Calculated properties

Ti diffusion along the Σ5(310)[001] symmetric tilt GB in bcc Mo by RPBE (remark: the same calculation in r2SCAN missed its lab check) -> migration barrier of the pair of substitutional Ti and a vacancy on Mo sites (along [001]) 1.62 eV, migration barrier of the pair of substitutional Ti and a vacancy on Mo sites (along [1-30]) 1.62 eV, migration barrier of the Ti interstitial or interstitialcy (along [001]) 0.77 eV, migration barrier of the Ti interstitial or interstitialcy (along [1-30]) 1.19 eV